Computed values

monoclinic HfO$_{2}$, barium-nitrogen pair (Ba$_{\mathrm{Hf}}$–N$_{\mathrm{O}}$), charge -1, on the O site with 3 Hf at 2.04 to 2.14 Å, atom: Hf with 6 O at 1.99 to 2.79 Å and 1 N at 2.06 Å, 2.1 Å from the defect | PBEsol ΔSCF on r2SCAN geometries (remark: such values missed their lab check, which had only other elements; the frozen core may make Hf's shifts 10 to 20% too large) | Hf 4f core-electron binding energy shift (ΔCEBE) relative to the pristine lattice -0.42 eV